Calculated properties

| Crystal | Space group | System | Method | Remark | Result |
|---|---|---|---|---|---|
| amorphous In-Ga-Zn-O (In:Ga:Zn = 3:2:1) | - | In atom (with a share of the trapped electrons; neighbours O at 2.16, 2.19, 2.26 and 2.38 Å; nearest metal In at 3.12 Å; 3.23 Å from the defect) at interstitial H (charge -1; as a hydroxyl; nearest metals Ga at 2.5 Å, In at 2.6 Å, Zn at 2.6 Å, Zn at 3.0 Å and In at 3.1 Å) | HSE06 ΔSCF on r2SCAN geometries | not checked against measurements; a learned potential made the glass; it may ionize in a larger cell; metals trap two of the electrons, and in HSE06 such forms are almost never as stable as charge +1; includes a lasting rearrangement of the glass; without the cell's charged background, about 0.2 eV higher per unit of positive charge | In 3d chemical shift in binding energy, referenced to the average of all In sites in the defect-free film -0.48 eV |
| amorphous Ga-Zn-O with Ga:Zn = 1:1 | - | O atom (bonded to 2 Ga and 1 Zn; 2.77 Å from the defect) at interstitial H (charge -1; as H on metal; nearest metals Zn at 1.7 Å, Zn at 1.7 Å, Ga at 2.6 Å, Ga at 3.0 Å and Zn at 3.4 Å) | HSE06 on r2SCAN geometries | such values missed their lab check; a learned potential made the glass; the structure isn't a minimum in HSE06; usually not the lowest form at this charge | nuclear quadrupole coupling constant C_Q of ¹⁷O 5.15 MHz |
| thermal ALD of ZrSi2 on Si-terminated ZrSi2(021) (axes c < a < b) from Zr(CH3O)(MeCp)2(CH3), then SiH4, then H2 | - | doses: 10 Pa for 2 s then 100 Pa for 10 s then 100 Pa for 10 s, with 5 s purges | a mean-field microkinetic model on rev-vdW-DF2 (worse than guessing on published processes) | this model missed its lab check; the model has no sink for the precursor's carbon, so any that stays limits growth; saturation is unsure, as dense layers rebuild the surface; no growth of ZrSi2, with solid SiC favoured; that may be false, as this functional puts deposition too far uphill | net Si GPC at 100 °C 0.00 atoms/nm²; net Zr GPC at 100 °C 0.00 atoms/nm²; net Si GPC at 200 °C 0.00 atoms/nm²; net Zr GPC at 200 °C 0.00 atoms/nm²; net Si GPC at 300 °C 0.00 atoms/nm²; net Zr GPC at 300 °C 0.00 atoms/nm² |
| Al(C2H5)3I on η2-CuAl(001), Al/Cu termination, axes chosen so that b < c < a | - | - | r2SCAN+rVV10//rev-vdW-DF2 | the same calculation in rev-vdW-DF2 missed its lab check | ΔE_form (ref. Al(s), CH4(g), HI(g), H2(g)) 1.57 eV |
| Si0.5Ge0.5(100) with OH on the Si atom and H on the Ge atom of every dimer, alternating sides along the row | - | band of the umbrella of CH3 bonded to Si (3 modes per cell) at the reacting site after the step O-H* + SiMe3(NMe2) → O-SiMe3* + HNMe2, cell area 1.2 nm² | r2SCAN+rVV10 | not checked against measurements; one random arrangement of the alloy; the product may have lower forms | IR intensity per cell with the field normal to the surface 35 km/mol |
| (001)-oriented polar orthorhombic Hf0.5Zr0.5O2 (space group Pca2_1) between short-circuited titanium-terminated TiN(111) electrodes | - | abrupt-interface monodomain model, ordered alloy 8 cation planes thick, TiN (rock salt) epitaxially strained to the film, P vs. cubic fluorite, added H coverage of 1/2 per outermost cation at the upper interface, P toward the lower interface | r2SCAN+rVV10 | not checked against measurements; the film became distorted at an interface; the reference film became distorted at an interface; includes any change in the interface's reconstruction | energy change from the stoichiometric interface, relative to H2 at 0 K, uncorrected -0.61 eV per H added |
| AlN(0001), with NH2 on three in four of the top Al atoms and NH3 on the rest | - | one impact of a neutral 25 eV Ar atom, incident along the normal, on a line that passes 0.88 Å from H 0.5 Å above the top and 0.77 Å from H 0.3 Å above the top, slab at 0 K, at the moment of the greatest force on the projectile | PBEsol on r2SCAN geometries | not checked against measurements; one trajectory, not a mean | potential energy referenced to the undisturbed surface and a distant projectile 8.67 eV |
| clean (110)-oriented molybdenum surface | - | one impact of a neutral 25 eV Xe atom, incidence along the surface normal, lateral distance 0.87 Å to an Mo atom at the top and 0.84 Å to an Mo atom 2.1 Å below the top, slab temperature 0 K | r2SCAN molecular dynamics | one trajectory, not a mean | kinetic energy of the reflected xenon atom 1.88 eV; percentage of initial kinetic energy retained by the reflected xenon 7.5 %; angle between the outgoing direction of the reflected Xe and the surface normal 13 degrees; θ_scat of reflected Xe (measured from the incident direction) 167 degrees |
| reaction Ru(EtCp)(dmpd)(g) + 29/3 O3(g) → Ru(s) + 14 CO2(g) + 9 H2(g) + H2O(g) | - | dmpd: 2,4-dimethylpentadienyl | ωB97M(2) with measured sublimation enthalpies | the same calculation in ωB97M-V missed its lab check | reaction enthalpy at 298 K -77.32 eV |
| SiO2 | P41212 | cleavage on the (101) plane, α-cristobalite structure, cut between atomic planes 0.43 Å apart, with O outermost on both sides | DFT (r2SCAN) | - | largest site magnetic moment with the two halves pulled rigidly apart by 1.4 Å 0.20 μB; largest site magnetic moment with the two halves pulled rigidly apart by 1.9 Å 0.45 μB; largest site magnetic moment with the two halves pulled rigidly apart by 2.6 Å 0.56 μB; largest site magnetic moment with the two halves pulled rigidly apart by 3.6 Å 0.59 μB; max. atomic magnetic moment (rigid cleavage, fully separated) 0.61 μB |
| C2H6 adsorbate on chlorinated P2_1/c HfO2(-111), 2.3 terminal and 6.9 bridging Cl nm⁻² | - | intact molecule, surface coverage 0.76 nm^-2 | r2SCAN+rVV10 | - | surface distortion energy 0.00 eV; adsorbate preparation energy 0.00 eV; interaction energy of adsorbate and substrate frozen in their adsorbed geometries -0.23 eV; non-local van der Waals contribution to the adsorption energy -0.17 eV |
| zircon-type ZrSiO4 | - | Al interstitial defect (Al(i)), at the energy minimum of the migration path | DFT (r2SCAN) | not checked against measurements | relaxation volume ΔV_rel of the +3 charge state, Fermi energy at the valence band edge 9.0 Å3; relaxation volume in charge state +3 with the Fermi level at the conduction band minimum 22.2 Å3 |